Calculated properties

## Pb2HfO4 in I4/mmm, under 15 GPa pressure
r2SCAN meta-GGA results
volume: 14.1 Å³/atom

## Co9ZnGa2 in P4/mmm
LDA (VWN) results
magnetic moment: 1.03 μB/atom

## Pt3Ni in P4/mmm, uniaxially strained by +1.6% along [001]
MS-B86bl results
volume: 14.0 Å³/atom

## CsRbCdNiF6 in F-43m, collinear AFM, moments changing sign from one (001) plane to the next
GGA-PBEsol results
largest on-site spin moment: 1.653 Bohr magnetons
energy with respect to the ferromagnetically initialized state: -16.23 meV per Ni atom

## Rn in P63/mmc
HSE06+BSE results
binding energy of the lowest Q = 0 exciton: 1.145 eV
lowest optically allowed excitonic transition energy: 4.926 eV
index of refraction n at a wavelength of 589 nm accounting for electron-hole attraction: 1.716

## TaCo4Al5 in P4/mmm
HSE06 hybrid DFT results
heat of formation: -0.42 eV per atom

## CoPtSi in P4/nmm
GGA-PBEsol results
volume: 12.5 Å³/atom

## Zr3PtNiZnAl3 in P-6
GGA-PBEsol results
B0: 143 GPa

## La2Pt8NiPd in P63/mmc
SCAN+rVV10 results
density of states within about 0.4 eV of the Fermi energy: 0.688 states/eV per atom

## In2Al4P3Sb3 in P-4m2, using the Ga2Al4P3Sb3 cell parameters
HSE06 hybrid DFT results
calculated smallest valence-to-conduction band gap at the same k-point: 1.095 eV

## CsNaZnS2 in C2/c
vdW-DF2 results
remark: doubtful: it includes the strain energy of another functional's geometry
heat of formation: -1.41 eV per atom

## La5TiSe4 in I4/m
r2SCAN meta-GGA results
theoretical density: 5.910 g/cm³
nearest-neighbor distance averaged over all atoms: 3.077 Å
unit-cell edge length a: 9.806 Å
c-axis lattice parameter: 6.184 Å
average of the 6 shortest interatomic distances from the Ti site: 3.078 Å

## MnIrO4 in P21
rVV10+SOC results
density of states within about 0.4 eV of the Fermi energy: 0.416 states/eV per atom
largest on-site spin moment: 2.791 Bohr magnetons
maximum on-site orbital magnetic moment (absolute value): 0.036 Bohr magnetons

## EuCo4P3 in P4/mmm, -2% biaxial strain in the (001) plane
r2SCAN meta-GGA results
density of states within about 0.2 eV of the Fermi energy: 0.471 states/eV per atom
degree of spin polarisation around EF: 18.94 %
largest on-site spin moment: 6.792 Bohr magnetons
E_strained − E_unstrained: 11.50 meV per atom
avg. in-plane stress (+ = tension): -6.704 GPa

## NaCu2VS4 in P-42m, uniaxially strained by -1.2% along [110]
HSE06 hybrid DFT results
volume: 25.3 Å³/atom

## In2AlGaP2As2 in P1
HSE06 hybrid DFT results
volume: 24.2 Å³/atom

## Hg4S2SeTe in P-4m2
r2SCAN meta-GGA results
heat of formation: -0.18 eV per atom

## HfAuCu4 in F-43m
HSE06 hybrid DFT results
density of states within about 0.2 eV of the Fermi energy: 0.365 states/eV per atom

## IrAlO4 in I41md
MN15-L results
density of states within about 0.4 eV of the Fermi energy: 0.281 states/eV per atom

## Ag7Ge in Fm-3m
OFR2 results
density of states within about 0.2 eV of the Fermi energy: 0.269 states/eV per atom

## AgBi2 in P-3m1, on the lattice of HgBi2
HSE06 hybrid DFT results
remark: doubtful: it relaxed to a cell whose proportions differ from the given one's by over 8%
calculated bandgap: 0.00 eV
lab value: unstrained AgBi2 (phase not stated): band gap = 0 eV (a metal, no gap)

## MgHfPtZn in P42/mmc, +3.6% (001) biaxial strain
HSEsol+SOC results
density of states within about 0.2 eV of the Fermi energy: 0.347 states/eV per atom
avg. in-plane stress (+ = tension): 7.713 GPa

## C15 ZrCo2, +1.5% (001) biaxial strain
GGA-PBEsol results
density of states within about 0.2 eV of the Fermi energy: 1.269 states/eV per atom
E_strained − E_unstrained: 5.801 meV per atom
avg. in-plane stress (+ = tension): 4.501 GPa

## Ta5CuAl4 in P4/mmm
BEEF-vdW results
volume: 16.5 Å³/atom

## LiY2RuO6 in P21/c, using the LiLa2RuO6 cell parameters
EV93 results
magnetic moment: 0.30 μB/atom

## MnMoSe3Te in Pm
HSE06 hybrid DFT results
remark: doubtful: it includes the strain energy of another functional's geometry
heat of formation: -0.33 eV per atom

## InSbTe2 in C2/m, under 4 GPa pressure
r2SCAN meta-GGA results
volume: 29.6 Å³/atom

## InTaO4 in Cmcm
GGA-PBEsol results
direction-averaged hole mass mh (harmonic mean): 1.455 m_0

## NbVBr6 in Fm-3m, at 3 GPa
r2SCAN meta-GGA results
density of states within about 0.2 eV of the Fermi energy: 0.491 states/eV per atom
degree of spin polarisation around EF: -92.63 %
largest on-site spin moment: 2.507 Bohr magnetons

## TaV2Si6 in C222, -1.5% (001) biaxial strain
r2SCAN meta-GGA results
maximum distance from Ta to its first-shell neighbors: 2.661 Å
(001) out-of-plane strain: 0.546 %

## Mn2CoPt2Pd3 in Amm2
GGA-PBEsol results
magnetic moment: 1.32 μB/atom

## Cr2InC in R3m
r2SCAN meta-GGA results
B0: 179 GPa